Computed values

formula	space group	case	theory	remark	result
gas-phase reaction Hf(MeCp)2(CH3)2 + SiH3OSiOSiH3 → Hf(Si(CH3)(OSiH3)2)(MeCp)2(CH3)	-	second reactant: a molecular model of a twofold Si, which is a silylene; surface modeled: silica	transition-state theory with Eckart tunneling on ωB97M-V//ωB97X-D3(BJ)	not checked against measurements; overstated, as the saddle lies below the reactants	log10 rate constant (cm3 molecule-1 s-1, 100 °C, high-P limit) -14.2; log10 rate constant (cm3 molecule-1 s-1, 200 °C, high-P limit) -14.7; log10 rate constant (cm3 molecule-1 s-1, 300 °C, high-P limit) -15.0; log10 rate constant (cm3 molecule-1 s-1, 400 °C, high-P limit) -15.2
β-Ga2O3	C2/m	C on O's site, on the 4i site with 3 Ga neighbours at a mean 1.87 Å, in the growth that favours it most, with chemical potentials relative to the elements of 0 eV for C and -3.37 eV for O	r2SCAN with HSE06 band edges	an unsure finite-size correction; not checked against measurements	charge-state +6 formation energy (EF at the VB maximum) -6.83 eV
Mo* on Si-terminated Mo₃Si(110) pre-covered with 14.8 Si nm⁻²	-	lateral cell area: 1.35 nm²	r2SCAN+rVV10//rev-vdW-DF2	the same calculation in rev-vdW-DF2 missed its lab check on clean surfaces; the layer has a lower arrangement that the search missed	formation energy relative to Mo(s) 0.47 eV; adsorption energy difference from the bare surface (positive if weaker) -0.80 eV
added Mo atom in a-TeO₂	-	charge state +3, EF at midgap, averaged over the lowest-energy site of each cell	r2SCAN	not checked against measurements; a learned potential made the glass	E_sol (ref. bulk Mo) -1.18 eV; solution energy relative to a free Mo atom -6.79 eV
H_i near the a-La₂O₃/a-HfO₂ interface	-	host a-La₂O₃, depth from interface 1: 1.2 Å, bonded neighbors: 1 O at q = +1, 3 La at q = -1	HSE06	one site in one model	M_tot (spin) for charge state -1 0.00 μ_B; minimum bond length at the H atom (H–La bond), charge state -1 2.446 angstrom; intrinsic atomic orbital charge, H atom, q = -1 -0.31 e
α-cristobalite SiO2(101) with 4.9 single silanols per nm²	-	reaction O-SnCl* + Sb(SiMe3)3 → O-Sn(Sb(SiMe3)2)* + SiMe3Cl (ligand swap with a co-reactant; following O-H* + SnCl2 → O-SnCl* + HCl; the grafted Sn is bonded to one O and one OH of the surface), 1.63 nm² cell	r2SCAN+rVV10	-	R(Sn-Sb) in the transition-state geometry, new bond 2.93 angstrom; R(Si-Cl) in the transition-state geometry, new bond 2.56 angstrom; TS bond length of the Sb–Si bond that is cleaved 2.96 angstrom; TS bond length of the Sn–Cl bond that is cleaved 2.74 angstrom; lower bound on ν‡ (imaginary mode, absolute value) 124 cm-1
aqueous reaction SiF₂NH(SiH₂NH) (ring cluster model of silicon nitride) + OH⁻ with Si–N cleavage at SiF₂-NH	-	with 3 extra explicit water molecules and 1 M etchant, via an associative route	ωB97M-V/C-PCM//B3LYP-D4	this method missed its lab check; the change with temperature is unreliable; ωB97M-V's Si-N barriers are far below those from measured etch rates	log10 k (Eyring, per bond, k in s⁻¹, 80 °C, 1 M etchant) 5.8
elementary step SiH₂Cl₂* → SiH₂Cl* + Cl* on the EtCp-precovered (3.4 per nm²) Si-terminated CoSi₂(111) surface	-	lateral cell area: 1.49 nm²	rev-vdW-DF2	this method missed its lab check on clean surfaces' barriers; the layer has a lower arrangement that the search missed; only an estimate, as no saddle converged	forward activation barrier from the adsorbed reactant 2.14 eV; transition-state energy relative to the gas-phase reactant 1.74 eV
3C-SiC (F-43m) containing 1.5×10²¹ cm⁻³ of substitutional O_Si (3.12% of the Si sublattice)	-	host at its undoped r2SCAN lattice constants, regularly spaced neutral dopants with local mm2 symmetry, without spin-orbit effects	LAK on r2SCAN geometries	not checked against measurements	calculated forbidden energy gap of the dopant-free host 2.134 eV
interstitial H near the interface of amorphous Al2O3 on ZnO(11-20)	-	in ZnO, 2.3 Å from interface 1, +1 charge state attached to 1 O, -1 charge state attached to 2 Zn	TASK	one site in one model; the same calculation in HSE06 missed its lab check	spacing of the (q/q−1) and (q+1/q) charge transition levels, U_eff = ε(q/q−1) − ε(q+1/q), at q = 0 -3.86 eV
monoclinic hafnium oxide	-	Ca–Ti complex (CaHf–TiHf), charge -1, spin 1/2, about C1 symmetry, nucleus: Hf with 7 O at 2.04 to 2.21 Å, 2.17 Å from the atom with the most spin	PBEsol on HSE06 geometries	this charge is never the stable one	net unpaired spin inside the atomic Voronoi polyhedron -0.004 electrons
atomistic model 2 of the all-amorphous SiO₂-on-InGaZnO₄ stack	-	O atom (bonded to 1 H at 0.97 Å and 1 Si at 1.58 Å with an angle of 128°; bonded to the added H; 4.2 Å into the amorphous SiO2 from the interface) at an O vacancy with added H (charge +3; 4.6 Å into the amorphous SiO2 from the interface) in a stack	HSE06 ΔSCF	atoms' shifts narrowly missed their lab check; one small model of the interface; includes a wider rearrangement of the stack; atoms move off their sites; the passivant doesn't stay bonded at the defect	O 1s chemical shift relative to the same atom in the absence of the defect 1.83 eV
adsorbate-free Pt(111) surface	-	ordered monolayer of the carboxylic acid C11H5F17O2 (R-COOH → RCOO* + ½ H2, R = 1H,1H,2H,2H-perfluorodecyl), 3.75 molecules per square nanometre, with 1 in the computational cell	r2SCAN+rVV10 on rev-vdW-DF2 geometries	not checked against measurements	monolayer formation energy per molecule from the uncoated substrate and the vapor (negative values favorable) -1.30 eV; φ (uncoated substrate) 5.84 eV
HfZrO₄ (HZO)	Pc	W replacing Hf (WHf), polar orthorhombic phase, Hf and Zr in alternate (001) planes, charge -1, spin 3/2, about C1 symmetry, nucleus: W with 6 O at 2.06 to 2.21 Å, part of the defect and with the most spin	DD-PBE0 on HSE06 geometries	transition-metal guests' couplings missed their lab check; the orbital term is left out, and may be large; the isotropic part lacks core polarization	axial hyperfine parameter b for ¹⁸³W (with A∥ = a + 2b) -2.77 MHz
Al2 As1 Sb1	P4̄m2	Ni replacing Al (NiAl), chemically ordered alloy	HSE06	this method missed its lab check	most positive thermodynamically stable charge state 0.00 e; lower end of the stable charge-state range -1 e
dissociation of adsorbed Si₂Cl₆ into adsorbed SiCl₂SiCl₃ and Cl on the Si-terminated (111) surface of C54-phase TiSi₂ with 8.8 preadsorbed Si atoms per nm²	-	lateral cell area: 1.36 nm²	rev-vdW-DF2	this method missed its lab check on clean surfaces' barriers; DFT didn't follow the whole path	forward activation barrier from the adsorbed reactant 0.45 eV; reverse barrier height, Eb,rev, from products at infinite separation on the surface 1.09 eV; transition-state energy relative to the gas-phase reactant -0.10 eV; change in apparent activation energy relative to the clean surface, both measured from the gas phase -0.02 eV
interstitial H in amorphous In-Zn oxide (In:Zn = 1:1)	-	162-atom sample no. 4, Fermi level at the conduction band minimum, against ½H2	HSE06	a learned potential made the glass; the activation energy is too high, to judge by measurements; corrected for the glass's own relaxation	E_form,min + E_mig (long-range), charge +1 -0.10 eV
Ti in place of Sc at the Al₃Sc(111)/SiC(111) (3C polytype, Si-terminated) coincidence interface	-	solute coverage 1 atom per 1.16 nm², 4:13 coincidence cell, 13.9° rotation, SiC strained 4.1% and 4.1%	RPBE	the same calculation in r2SCAN missed its lab check; an idealized interface, with no sites tried inside the SiC; the conductor would break within itself first	Rice-Wang embrittlement energy per solute atom, signed negative for embrittlers and positive for cohesion enhancers, solute ending up on the Al₃Sc fracture surface 0.55 eV
amorphous Ga-Zn-O with Ga:Zn = 2:1	-	O atom (bonded to 1 Ga and 3 Zn; 3.86 Å from the defect) at an O vacancy (charge +2; the missing O was bonded to 3 Ga; nearest metals Ga at 2.5 Å, Ga at 3.3 Å, Zn at 3.3 Å, Zn at 3.4 Å and Ga at 3.5 Å)	r2SCAN	such values missed their lab check; a learned potential made the glass; includes a lasting rearrangement of the glass; the sign means little, as η is near 1	NQCC C_Q for ¹⁷O 0.66 MHz; EFG asymmetry parameter η 1
non-crystalline In–Ga–Zn oxide with [In]:[Ga]:[Zn] = 1:1:4	-	O atom (bonded to 1 Ga and 3 Zn; 3.00 Å from the defect) at an O vacancy (charge 0; the missing O was bonded to 3 Zn; nearest metals Zn at 1.6 Å, Zn at 1.7 Å, Zn at 2.1 Å, Zn at 3.0 Å and Zn at 3.0 Å)	HSE06 on r2SCAN geometries	such values missed their lab check; a learned potential made the glass	NQCC C_Q for ¹⁷O -2.75 MHz
amorphous In-Ga-O with In:Ga = 2:1	-	O atom (neighbours In at 2.17 Å (which has 5 O), In at 2.18 Å (6 O), In at 2.18 Å (5 O), In at 2.29 Å (6 O)), defect-free, melt-quenched sample 7, broadened by 1 eV, energy scale aligned to the experimental peak of ZnO	LAK with a full core hole on r2SCAN geometries	such values missed their lab check; a learned potential made the glass	oxygen K-edge XAS onset (0.25 Mb cross-section threshold) 531.73 eV; absorption-weighted mean photon energy ⟨E⟩ at the O K edge from 528 to 548 eV 538.01 eV; energy position of peak 1 of 2 in the O K-edge X-ray absorption near-edge structure 533.4 eV; O K-edge absorption peak energy (2nd of 2 peaks) 537.5 eV
sulfur adatom on hafnium (0001)	-	-	RPBE	not checked against measurements; the program warned about an electronic state; the slab's magnetism may be an artefact	adatom adsorption energy E_ads (gas-phase atom as zero, negative if bound) -6.273 eV
(110)-oriented rutile TiO₂ whose fluorinated surface holds 5.2 terminal and 5.2 bridging F ligands per square nanometre	-	etch step *TiF + *O + HF(g) + H2O(g) → *TiF-F + *O-H + H2O(g) (HF splitting its H-F bond over TiF and O, with H2O as the proton's relay), A = 1.15 nm² per surface cell	HSE06-D3(BJ)//r2SCAN+rVV10	not checked against measurements; a better way to the gas may need less; sensitive to the slab's thickness; the product is barely a minimum; the surface is metastable, as it has a lower form	product desorption energy 0.59 eV
amorphous In-Zn-O with In:Zn = 2:1	-	O atom (bonded to 3 In and 1 Zn; 3.12 Å from the defect) at an O vacancy holding one H (charge +1; as H on metal; the missing O was bonded to 3 In and 1 Zn; nearest metals In at 2.1 Å, In at 2.2 Å, In at 2.5 Å, Zn at 2.7 Å and In at 3.6 Å)	LAK on r2SCAN geometries	such values missed their lab check; a learned potential made the glass; includes a lasting rearrangement of the glass	NQCC C_Q for ¹⁷O -1.30 MHz